Simulation summary

crystal; space group; theory; formation energy per atom [eV/atom]
C22H36CuN6O12; P-1; r²SCAN+rVV10; -0.5
KAl9O14; P21/c; DFT-r2SCAN; -3.2
CaLaCu4Si2; P-6m2; DFT-r2SCAN; -0.4
C15H10Br2ClHgN3O; P-1; r²SCAN+rVV10; -0.1
Sc2SbTe; R-3m; r²SCAN+rVV10; -1.3
Rb2LaNpO6; Fm-3m; DFT-r2SCAN; -2.8
Ti4IrSb2; I4/mcm; DFT-r2SCAN; -0.6
Cs3LaTm2Te6; C2/m; r²SCAN+rVV10; -1.7
CrMn2Si6; C222; DFT-r2SCAN; -0.2
MoRh2Ir; Ama2; DFT-r2SCAN; -0.3
La2Ir4InSn3; P-4m2; DFT-r2SCAN; -0.6
Y2Au3Al4Ge; P-4m2; DFT-r2SCAN; -0.7
Y2ScPdO; P4/mmm; DFT-r2SCAN; -1.6
Ta5Mn4Co; P4/mmm; DFT-r2SCAN; -0.1
SrAg2BS4; I-42m; DFT-r2SCAN; -0.8
Y3Pd4Ge4; Immm; DFT-r2SCAN; -1.0
MgFe4P12; Im-3; DFT-r2SCAN; -0.3
CaMnCoP2; I-4m2; DFT-r2SCAN; -0.8
MgTi3; P-6m2; DFT-r2SCAN; 0.1
L21 TmAu2In; -; DFT-r2SCAN; -0.8
Ba2VO4; Pnma; r²SCAN+U; -3.0
Nb2VRu3; P4/mmm; DFT-r2SCAN; -0.3
TiTa3Fe8; R3m; DFT-r2SCAN; -0.1
V3MoMn2; P4/mmm; DFT-r2SCAN; -0.2
TlBaVO4; Pnma; DFT-r2SCAN; -2.6
Be2MnBr6; Ibam; r²SCAN+U+rVV10; -1.1
Ba2Cu4GaGe3; P-4m2; DFT-r2SCAN; -0.3
La6Sb2TeSe3; C2/m; r²SCAN+rVV10; -2.0
Li4Ir2GaSi; P-4m2; DFT-r2SCAN; -0.5
Sr5Ti2N6; C2/c; DFT-r2SCAN; -1.3
YbSiN2; P21/c; DFT-r2SCAN; -1.4
KFeGe2O6; C2/c; r²SCAN+U; -1.9